DFT results

- ZB GaAs, defect pair of a tellurium dopant on an arsenic site and a silicon dopant on a gallium site: hybrid DFT (HSE06) (remark: shallow levels aren't counted) maximum stable charge 2 e, most negative stable charge state 0 e
- monoclinic Bi2P4O13(110) surface (#15), terminated by 2 O over Bi2O4, from the bulk band edges: DFT (r2SCAN) electron affinity χ 2.67 eV
- cubic Hf3GeO8 (#215), hydrogen interstitial defect: DD-RSH-CAM charge-state transition level (+1/-1) referenced to the VBM 5.10 eV, charge-state transition level (+1/-1) under the CBM 2.11 eV
- hexagonal Dy3CuGeSe7 (#173), vacancy on the selenium sublattice, Wyckoff position 6c at (0.09, 0.57, 0.75): DD-RSH-CAM (remark: further charges may be stable; 4f levels left out) charge-state transition level (+2/0) referenced to the VBM 0.87 eV, charge-state transition level (+2/0) under the CBM 1.41 eV
- 8H-SiC (P63mc), (10-10) surface, ending in SiC (out of Si3C3) over Si2C2 (out of Si3C3) and Si2C2: DFT (r2SCAN) γ_surf 3.85 J m-2; vs observed: SiC (hexagonal, P63mc): mean surface energy 3 J/m²
- BeGeAs2 (I-42d), As on Ge's site: r2SCAN with HSE06 band edges charge-state transition level (+1/0) referenced to the VBM 0.75 eV, charge-state transition level (+1/0) under the CBM 0.55 eV
- orthorhombic Mg6Ir(001) surface (#63), terminated by Mg over Mg2Ir: DFT (r2SCAN) work function Φ 3.21 eV
- IrAl2.25Mg0.75 (#194), statistically disordered mixed crystal: DFT (r2SCAN) formation energy per atom -0.70 eV per atom
- Mg2HgZnS4 (I-42m), Hg vacancy: r2SCAN with HSE06 band edges emission FWHM at room temperature for electron capture in charge state -1 0.42 eV
- tetragonal Ba2Ca2BiSbS(112) surface (#107), terminated by a half-occupied layer of S over Sb, from the bulk band edges: hybrid DFT (HSE06) electron affinity χ 3.22 eV
- hexagonal SrHgPb(10-12) surface (#186), terminated by Hg over Pb and 2 Sr and, on the other side, terminated by Pb over Hg and 2 Sr: DFT (r2SCAN) surface energy γ̄ (mean of top and bottom surfaces) 0.53 J m-2, average of the principal surface stresses (mean of both faces, tension positive) 0.5 N/m
- T2-MgAl2C2 (#164), lithium dopant on a magnesium site, in the growth limit that most favours this defect: r2SCAN with HSE06 band edges defect formation energy at mid-gap 0.29 eV
- CdGa4As4S (R3m), As vacancy, site 3a at 0 0 0.05, in the growth that favours it most: r2SCAN with HSE06 band edges (remark: further charges may be stable) defect formation energy of the -3 charge state for EF at the valence band edge 6.52 eV
- cubic Y3AlN(111) surface (#221), terminated by a half-occupied layer of N over Y3Al: DFT (r2SCAN) work function Φ 3.91 eV
- monoclinic Fe5O8 (#12): r2SCAN+U hull distance 83 meV atom⁻¹, density ρ 4.82 g/cc
- KCeS2 (R-3m), (10-14) surface, ending in S over KCe: r2SCAN+rVV10 γ_surf 0.52 J m-2